Simulation summary

SiO$_{2}$(101) (α-cristobalite, single SiOH: 4.9 nm⁻²), C atom (bonded to 2 H, O and C; one of 5 alike) of intact adsorbed Ta(OEt)5, 0.61 nm⁻² coverage | r2SCAN ΔSCF on r2SCAN+rVV10 geometries (remark: its lab check passed, but had no case like this) | core-level C 1s binding energy (from the vacuum level of the adsorbate-free surface, calibrated to one measured line): 291.40 eV
wurtzite Al0.83Sc0.17N with Lu on 4.17% of the cation sites, stress-free, one quasi-random Al38Sc8Lu2N48 cell, uniform polarization reversal through the layered hexagonal structure | r2SCAN+rVV10 | mean travel of the anions relative to the cations: 1.129 Å | effective charge of an anion over its travel: -2.98 e
lone chromium adatom on suspended monolayer 1H-TaS$_{2}$ with a tantalum monovacancy, as-landed position, N$_{sheet}$ = 47 with PBC | rev-vdW-DF2 | work function (on the atom's side): 6.10 eV
β-Si$_{3}$N$_{4}$(0001) with NH$_{2}$ and NH coverages of 6.0 and 6.0 nm⁻², etch step (*N)2SiF2 + HCOOH(g) → (*N)SiF2(OCHO) + *NH (HCOOH breaking the Si-N back bond; once the site has reacted with 1 HF; the site also has a dative bond to *NH2), computational cell spanning 1.50 nm² in the surface plane | transition-state theory on rev-vdW-DF2//r2SCAN+rVV10 (remark: r2SCAN+rVV10 missed its lab check on barriers) | log10 of the rate of crossing the barrier in s⁻¹ (from the gas at 1 Torr, per free site, 250 °C): -25.1 | log10 of the rate of crossing the barrier in s⁻¹ (from the gas at 1 Torr, per free site, 600 °C): -15.3 | log10 of the rate constant of crossing the barrier in s⁻¹ (from the adsorbed state, 25 °C): -44.3 | log10 of the rate constant of crossing the barrier in s⁻¹ (from the adsorbed state, 250 °C): -20.5 | log10 of the rate constant of crossing the barrier in s⁻¹ (from the adsorbed state, 600 °C): -7.9